Calculated properties

Within HSE06 hybrid DFT, zirconium-site lanthanum next to oxygen-site nitrogen in ordered Hf0.5Zr0.5O2 (space group Pc, #7) (polar orthorhombic phase, Hf and Zr in alternate (001) planes, charge +1, spin 1/2, on the O site with 2 Hf and 2 Zr at a mean 2.19 Å, about C1 symmetry, nucleus: Zr with 6 O at 1.97 to 2.25 Å and 1 N at 2.17 Å, 2.17 Å from the atom with the most spin) (remark: the isotropic part is numerically unsure by about 3 MHz; the isotropic part lacks core polarization) is found to have a zirconium-91 principal hyperfine coupling (smallest in magnitude) of 5.62 MHz, a ⁹¹Zr hyperfine interaction tensor eigenvalue of second-largest magnitude of 5.77 MHz and an A(⁹¹Zr) principal value (largest in magnitude) of 6.85 MHz.